According to r2SCAN+rVV10, one Kr atom in glassy LaAlO3 (solute at rest in its lowest-energy site in one amorphous cell, centred 2.32 Å from the nearest atom of the solute-free host, minimum solute–host separation r(Kr–O) = 2.80 Å) (remark: a learned potential made the glass; the energy may include a settling of the glass) has a maximum guest harmonic frequency in the frozen-host approximation of 160 cm-1, a 2nd highest harmonic frequency from the guest-only partial Hessian of 100 cm-1 and an ω_harm of the guest (3rd highest mode, fixed host) of 90 cm-1.
At the r2SCAN+rVV10 level, one H2O molecule in amorphous GeS2 (at one cell's bottleneck, in a ring of 9 Ge and 9 S atoms, centred 2.72 Å from the nearest atom of the undisturbed glass, closest contact H to S 2.31 Å, at the transition state) (remark: a learned potential made the glass; a lower path may be missing) shows a 7th highest harmonic eigenfrequency of the guest with the glass immobilised of 170 cm-1 and a 8th highest harmonic eigenfrequency of the guest with the glass immobilised of 80 cm-1.
At the r2SCAN+rVV10 level, one triplet O2 molecule in amorphous SiO_x network with stoichiometry x = 1.75 (represented by Si40O70) (energetically preferred site in one glass model, centered 3.11 Å from the nearest atom of the unperturbed network, closest approach O–O at 3.08 Å, guest at rest) (remark: the glass is a bond-switching model; the search can miss sites where the gas takes an electron or reacts) shows a maximum guest harmonic frequency in the frozen-host approximation of 1630 cm-1, a 2nd highest harmonic frequency from the guest-only partial Hessian of 100 cm-1, an ω_harm of the guest (3rd highest mode, fixed host) of 80 cm-1, a 4th highest harmonic eigenfrequency of the guest with the glass immobilised of 60 cm-1, a 5th highest harmonic eigenfrequency of the guest with the glass immobilised of 50 cm-1 and a 6th highest harmonic eigenfrequency of the guest with the glass immobilised of 40 cm-1.
According to r2SCAN+rVV10, one He atom in glassy Y2Si2O7 (at one cell's bottleneck, in a ring of 2 Y, 2 Si and 4 O atoms, centred 1.67 Å from the nearest atom of the undisturbed glass, closest contact He to O 2.11 Å, at the transition state) (remark: a learned potential made the glass) has a maximum guest harmonic frequency in the frozen-host approximation of 770 cm-1 and a 2nd highest harmonic frequency from the guest-only partial Hessian of 510 cm-1.
At the r2SCAN+rVV10 level, one He atom in glassy Hf2Si2O5N2 (solute at rest in its lowest-energy site in one amorphous cell, centred 2.55 Å from the nearest atom of the solute-free host, minimum solute–host separation r(He–O) = 2.59 Å) (remark: a learned potential made the glass; a structure isn't fully relaxed) shows a maximum guest harmonic frequency in the frozen-host approximation of 340 cm-1, a 2nd highest harmonic frequency from the guest-only partial Hessian of 180 cm-1 and an ω_harm of the guest (3rd highest mode, fixed host) of 180 cm-1.
According to r2SCAN+rVV10, one CH4 molecule in glassy GeSe2 (at one cell's bottleneck, in a ring of 10 Ge and 10 Se atoms, centred 2.56 Å from the nearest atom of the undisturbed glass, closest contact H to Se 2.61 Å, at the transition state) (remark: a learned potential made the glass) has a 7th highest harmonic eigenfrequency of the guest with the glass immobilised of 1320 cm-1, a 8th highest harmonic eigenfrequency of the guest with the glass immobilised of 1310 cm-1, a 9th highest harmonic eigenfrequency of the guest with the glass immobilised of 1290 cm-1, a 10th highest harmonic eigenfrequency of the guest with the glass immobilised of 410 cm-1, a 11th highest harmonic eigenfrequency of the guest with the glass immobilised of 280 cm-1 and a 12th highest harmonic eigenfrequency of the guest with the glass immobilised of 230 cm-1.
According to r2SCAN+rVV10, one Xe atom in hydrogenated amorphous silicon, with 10% H (modelled as H12Si108) (at one cell's bottleneck, in a ring of 16 Si atoms, centred 1.33 Å from the nearest atom of the undisturbed glass, closest contact Xe to H 2.43 Å, at the transition state) (remark: a learned potential made the glass) has a maximum guest harmonic frequency in the frozen-host approximation of 140 cm-1 and a 2nd highest harmonic frequency from the guest-only partial Hessian of 100 cm-1.
According to r2SCAN+rVV10, one He atom in glassy GeSe (at one cell's bottleneck, in a ring of 11 Ge and 8 Se atoms, centred 2.29 Å from the nearest atom of the undisturbed glass, closest contact He to Ge 2.53 Å, at the transition state) (remark: a learned potential made the glass) has a maximum guest harmonic frequency in the frozen-host approximation of 540 cm-1 and a 2nd highest harmonic frequency from the guest-only partial Hessian of 300 cm-1.
At the r2SCAN+rVV10 level, one HF molecule in amorphous SiOₓ with x = 1.5 (modelled as Si44O66) (at one cell's lowest site, centred 2.74 Å from the nearest atom of the undisturbed glass, closest contact H to O 1.75 Å, at rest) (remark: the glass is a bond-switching model) shows a maximum guest harmonic frequency in the frozen-host approximation of 3580 cm-1, a 2nd highest harmonic frequency from the guest-only partial Hessian of 690 cm-1, an ω_harm of the guest (3rd highest mode, fixed host) of 620 cm-1, a 4th highest harmonic eigenfrequency of the guest with the glass immobilised of 180 cm-1, a 5th highest harmonic eigenfrequency of the guest with the glass immobilised of 70 cm-1 and a 6th highest harmonic eigenfrequency of the guest with the glass immobilised of 60 cm-1.
At the r2SCAN+rVV10 level, one N2 molecule in glassy MgSiO3 (solute at rest in its lowest-energy site in one amorphous cell, centred 2.36 Å from the nearest atom of the solute-free host, minimum solute–host separation r(N–Mg) = 2.30 Å) (remark: a learned potential made the glass) shows a maximum guest harmonic frequency in the frozen-host approximation of 2490 cm-1, a 2nd highest harmonic frequency from the guest-only partial Hessian of 330 cm-1, an ω_harm of the guest (3rd highest mode, fixed host) of 270 cm-1, a 4th highest harmonic eigenfrequency of the guest with the glass immobilised of 170 cm-1, a 5th highest harmonic eigenfrequency of the guest with the glass immobilised of 160 cm-1 and a 6th highest harmonic eigenfrequency of the guest with the glass immobilised of 90 cm-1.
According to r2SCAN+rVV10, one He atom in silicon-rich hydrogenated amorphous silicon nitride (SiN:H) with 13% H (modelled as Si52N56H16) (at one cell's bottleneck, in a ring of 4 Si and 4 N atoms, centred 1.87 Å from the nearest atom of the undisturbed glass, closest contact He to N 2.01 Å, at the transition state) (remark: the glass is a bond-switching model) has a maximum guest harmonic frequency in the frozen-host approximation of 940 cm-1 and a 2nd highest harmonic frequency from the guest-only partial Hessian of 750 cm-1.
According to r2SCAN+rVV10, one Cl2 molecule in regular-density glassy SiO2 (structure created by bond switching) (at one cell's bottleneck, in a ring of 7 Si and 7 O atoms, centred 1.94 Å from the nearest atom of the undisturbed glass, closest contact Cl to O 2.66 Å, at the transition state) (remark: the glass is a bond-switching model) has a maximum guest harmonic frequency in the frozen-host approximation of 530 cm-1, a 2nd highest harmonic frequency from the guest-only partial Hessian of 250 cm-1, an ω_harm of the guest (3rd highest mode, fixed host) of 240 cm-1, a 4th highest harmonic eigenfrequency of the guest with the glass immobilised of 160 cm-1 and a 5th highest harmonic eigenfrequency of the guest with the glass immobilised of 110 cm-1.
According to r2SCAN+rVV10, one CH4 molecule in glassy As2Se3 (TS geometry at one supercell's bottleneck, centred 2.2 Å from the nearest atom of the empty host, with a closest H–As contact of 2.57 Å) (remark: a learned potential made the glass; one of the path's saddles is unconfirmed, so the barrier may be too low; a lower path may be missing) has a maximum guest harmonic frequency in the frozen-host approximation of 3150 cm-1, a 2nd highest harmonic frequency from the guest-only partial Hessian of 3150 cm-1, an ω_harm of the guest (3rd highest mode, fixed host) of 3110 cm-1, a 4th highest harmonic eigenfrequency of the guest with the glass immobilised of 2990 cm-1, a 5th highest harmonic eigenfrequency of the guest with the glass immobilised of 1520 cm-1 and a 6th highest harmonic eigenfrequency of the guest with the glass immobilised of 1510 cm-1.
According to r2SCAN+rVV10, one Ne atom in glassy Ga2O3 (at one cell's bottleneck, in a ring of 5 Ga and 5 O atoms, centred 1.47 Å from the nearest atom of the undisturbed glass, closest contact Ne to O 2.34 Å, at the transition state) (remark: a learned potential made the glass; bonds of the glass change) has a maximum guest harmonic frequency in the frozen-host approximation of 330 cm-1 and a 2nd highest harmonic frequency from the guest-only partial Hessian of 320 cm-1.